crystal	space group	method	result	lab value
PdIn₃₁Sb₃₂	No. 215	r2SCAN+rVV10	density 5.71 g/cm^3; energy relative to competing phases 28 meV/atom; cohesive energy 2.93 eV per atom; DOS(EF) 0.21 per eV per atom	-
Mg₆In₂N	No. 123	PBEsol	density 3.79 g/cm^3; energy relative to competing phases 30 meV/atom; DOS(EF) 0.32 per eV per atom	-
Mo₂In	No. 164	r2SCAN	density 9.93 g/cm^3; energy relative to competing phases 241 meV/atom; cohesive energy 4.32 eV per atom; DOS(EF) 0.62 per eV per atom	-
1T-TiTe2	P-3m1	r2SCAN+D4	density 6.06 g/cm^3; energy relative to competing phases -35 meV/atom; DOS(EF) 0.41 per eV per atom	density 6.28 g/cm³
ZrAu4	I4/m	r2SCAN	density 16.20 g/cm^3; energy relative to competing phases 14 meV/atom; cohesive energy 4.29 eV per atom; DOS(EF) 0.30 per eV per atom	-
Y₂AgHg	No. 225	r2SCAN	density 8.20 g/cm^3; energy relative to competing phases -1 meV/atom; cohesive energy 3.36 eV per atom; DOS(EF) 0.75 per eV per atom	-
BaMg₂F₆	No. 123	r2SCAN	density 3.84 g/cm^3; energy relative to competing phases 44 meV/atom; cohesive energy 5.11 eV per atom	-
MoSb2	C2/m	r2SCAN	density 8.75 g/cm^3; energy relative to competing phases 6 meV/atom; cohesive energy 3.57 eV per atom; DOS(EF) 0.32 per eV per atom	-